{"compound": "CrO(AsO4)", "space_group": "P2_1/c", "method": "HSE", "computed minimum vertical gap between the valence and conduction bands [eV]": 3.10}
{"compound": "CdPdF6", "space_group": "R-3", "method": "HSE", "computed minimum vertical gap between the valence and conduction bands [eV]": 4.08, "computed band gap with SOC [eV]": 4.07}
{"compound": "U3O6S2", "space_group": "Amm2", "method": "HSE", "computed minimum vertical gap between the valence and conduction bands [eV]": 1.48}
{"compound": "Na3NbSe4", "space_group": "P-43m", "method": "HSE", "computed minimum vertical gap between the valence and conduction bands [eV]": 3.42, "computed band gap with SOC [eV]": 3.21}
{"compound": "MgMnTe2", "space_group": "R3m", "method": "HSE", "computed minimum vertical gap between the valence and conduction bands [eV]": 3.21, "computed band gap with SOC [eV]": 2.89}
{"compound": "CsRbAl2I8", "space_group": "R-3", "method": "r2SCAN+rVV10", "computed minimum vertical gap between the valence and conduction bands [eV]": 4.14, "computed band gap with SOC [eV]": 3.88}
{"compound": "Ag6NiF8", "space_group": "R-3", "method": "r2SCAN+U", "computed minimum vertical gap between the valence and conduction bands [eV]": 0.90}
{"compound": "PbMnCl6", "space_group": "C2/c", "method": "HSE", "computed minimum vertical gap between the valence and conduction bands [eV]": 2.01, "computed band gap with SOC [eV]": 1.94}
{"compound": "Fe3Se4S2", "space_group": "Pm", "method": "HSE", "computed minimum vertical gap between the valence and conduction bands [eV]": 1.53, "computed band gap with SOC [eV]": 1.52}
{"compound": "K2AtF", "space_group": "P4/nmm", "method": "HSE", "computed minimum vertical gap between the valence and conduction bands [eV]": 4.53, "computed band gap with SOC [eV]": 3.62, "computed lowest direct energy gap with spin–orbit effects [eV]": 3.64}
{"compound": "Ba11Ir4O24", "space_group": "I4_1/a", "method": "r²SCAN", "computed minimum vertical gap between the valence and conduction bands [eV]": 0.08, "computed band gap with SOC [eV]": 0.00}
{"compound": "NH4CsF2", "space_group": "Pnma", "method": "HSE", "computed minimum vertical gap between the valence and conduction bands [eV]": 7.86, "computed band gap with SOC [eV]": 7.71}